hybrid DFT (HSE06) gives Hg₂Te₃Zn (Immm, #71) (in the unit cell of Cd₂ZnTe₃) a density of states within about 0.2 eV of the Fermi energy of 0.466 states/eV per atom. DFT (LDA) gives CaIrMg₂ (Cmcm, #63) (-0.5% isotropic strain within the (001) plane) a density of states within about 0.2 eV of the Fermi energy of 0.400 states/eV per atom. HISS predicts that V2Au (C2/m) has a density of states within about 0.2 eV of the Fermi energy of 0.516 states/eV per atom. rMS-RPBEl predicts that Pt₃SSe₃Te₂ (Cm, #8) (-1% isotropic strain within the (001) plane) has a density of states within about 0.2 eV of the Fermi energy of 0.278 states/eV per atom. TM gives GePt (P6₃/mmc, #194) (in the unit cell of ZrGe) a density of states within about 0.2 eV of the Fermi energy of 0.486 states/eV per atom. DFT-PBEsol gives Fe₂V (Fd3̄m, #227) (remark: doubtful) a density of states within about 0.2 eV of the Fermi energy of 1.280 states/eV per atom, a near-EF spin polarization of -0.27 %, a Hill shear modulus of 123.4 GPa, a polycrystalline Young's modulus (Hill) of 312.6 GPa, a C11 of 362.8 GPa and a C12 of 153.9 GPa. hybrid DFT (HSE06) gives Al₅Ni₃Pt₂ (C2/m, #12) (+3% isotropic strain within the (001) plane) a density of states within about 0.2 eV of the Fermi energy of 0.297 states/eV per atom, an E_strain of 22.26 meV atom⁻¹ and a mean in-plane stress (negative in compression) of 8.531 GPa. DFT-PBEsol predicts that TiPtGe2 (Pmc21) (+3% uniaxial strain along [010]) has a density of states within about 0.2 eV of the Fermi energy of 0.660 states/eV per atom, an E_strain of 4.845 meV atom⁻¹ and a σ_uniaxial (tensile > 0) of 2.185 GPa. DFT-PBEsol predicts that Ag₄Cu₃Ir (C2/m, #12) has a density of states within about 0.2 eV of the Fermi energy of 0.414 states/eV per atom. DFT (LDA) gives LaIrGa2 (Cmcm) a density of states within about 0.2 eV of the Fermi energy of 0.656 states/eV per atom. MS-B86bl predicts that InMgPdZr (F4̄3m, #216) has a density of states within about 0.2 eV of the Fermi energy of 0.424 states/eV per atom and a mean Fermi speed of 5.456 10⁵ m/s. DFT-PBEsol predicts that O₅TiW (Amm2, #38) (-2% isotropic strain within the (010) plane) has a density of states within about 0.2 eV of the Fermi energy of 0.098 states/eV per atom, an E_strain of 16.45 meV atom⁻¹ and a mean in-plane stress (negative in compression) of -10.07 GPa.